Computed values

[PET-OMat-S (machine-learned potential)] RuCoPd2Si8 (space group P2/m, #10) (remark: doubtful: it relaxed to a cell whose proportions differ from the given one's by over 8%): bulk modulus = 140 GPa
[PBE+D3(BJ)] AlBNAs (space group P-6m2, #187), (0001)-plane biaxial strain: +0.5%: mean electron effective mass = 0.25 electron masses
[PBE+D3(BJ)] Bi8Te9 (space group R-3m, #166), at the lattice parameters of Sb8Te9: mean distance to the nearest neighbour = 3.053 Å, mean distance from the Bi site to its first shell of neighbours = 3.089 Å
[DFT (PBEsol)] In7AlP7As (space group Pm, #6), (001)-plane biaxial strain: +0.5%: volume = 25.2 Å³ per atom
[r2SCAN meta-GGA] S (sulphur) (space group P3221, #154) (remark: doubtful: it relaxed to a cell whose proportions differ from the given one's by over 8%): lowest optical phonon at the zone centre (negative if imaginary) = 92.69 cm⁻¹
[r2SCAN meta-GGA] Ga2AlPAs2 (space group I-4m2, #119) (remark: doubtful): mean electron effective mass = 0.33 electron masses
[DFT (PBE)] In2GaAsN4 (space group I-4) (remark: doubtful: the gap is so narrow that the bands may be crossed or inverted): calculated smallest direct gap = 0.276 eV
[MACE-MPA-0 (machine-learned potential)] NiCu2Be (space group P4/mmm, #123): bulk modulus = 159 GPa
[HSE06 hybrid DFT] CsAu (space group Pm-3m), -1.5% uniaxial strain along [111]: calculated smallest direct gap = 1.207 eV
[HSE06 hybrid DFT] InSbSe2Te, two-dimensional structure: calculated smallest direct gap = 1.539 eV
[DFT (PBEsol)] α-germanium monotelluride (space group R3m, #160), (11-20)-plane biaxial strain: -0.8%: strain normal to the (11-20) plane = 0.356 %
[DFT (PBE)] AgCuAl (space group P3m1, #156): density of states within about 0.2 eV of the Fermi level = 0.305 states/eV per atom, mean Fermi velocity = 9.402 10⁵ m/s
[DFT (PBE)] PbGe2SnTe5 (space group P3m1, #156), (0001)-plane biaxial strain: +1%: density of states within about 0.2 eV of the Fermi level = 0.481 states/eV per atom
[MACE-MPA-0 (machine-learned potential)] Mo2CoNi2 (space group I4mm, #107): shear modulus (Hill average) = 60.84 GPa, Young's modulus (Hill average) = 166.2 GPa, elastic constant C11 = 313.1 GPa, elastic constant C12 = 139.8 GPa, elastic constant C13 = 174.2 GPa, elastic constant C33 = 258.7 GPa
[DFT-LDA] B2 nickel titanium: bulk modulus = 193 GPa [observed: bulk modulus = 140 GPa (B2)]
[DFT (PBEsol)] MgAuP (space group P-62m): density of states within about 0.2 eV of the Fermi level = 0.167 states/eV per atom